DFT results

Ba2CuSe3 (P-6) was studied in PW91, where its magnetic moment equals 0.1 μ_B/atom.
Within DFT-PBE, YInN2 (R-3m) is found to have an average volume per atom of 14 Å3/atom.
Within SevenNet-0 (machine-learned potential), PtNiSi2 (Pmn21) (shear strain of +1.12% between the [010] and [100] directions) is found to have a strain energy per atom of 0.253 meV/atom and a shearing stress of 0.525 GPa.
Within DFT-PBEsol, SiGe2P4 (P21/m) is found to have a density ρ of 3.145 g/cm³, a mean nearest-neighbour distance of 2.288 angstrom, a unit-cell parameter a of 9.761 angstrom, a b of 3.760 angstrom, a c lattice constant of 9.777 angstrom and a β (conventional cell) of 119.0 °.